Computed values

ordered Cs0.5K0.5ZnAs (11-20) (space group #164), 10.5 Å thick film
functional: HSE12
calculated VBM–CBM gap: 1.8 eV

Y5RuCu4 intermetallic, (110)-oriented film, t ≈ 7 Å, outermost Cu atoms replaced with Au
functional: DFT-LDA
calculated VBM–CBM gap: 0.0 eV